Computed values

Q: What does r2SCAN give for the (010) Hg2As3Br surface (space group C2/c, #15) (slab thickness = 9.3 Å)?
A: The computed energy band gap is 0.0 eV.

Q: What does HISS give for Ca2ZrO4 (space group Pbam, #55)?
A: The computed lowest direct bandgap is 6.347 eV.

Q: What does HISS give for the (100) surface of FrRb2TaTe4 (space group I-42m) (8.7 Å film)?
A: The computed lowest direct bandgap is 2.328 eV.

Q: What does rVV10 give for C on the Ga site (CGa) in hexagonal gallium telluride (site fraction 1/16)?
A: The density of states within about 0.4 eV of the Fermi energy is 0.109 states/eV per atom.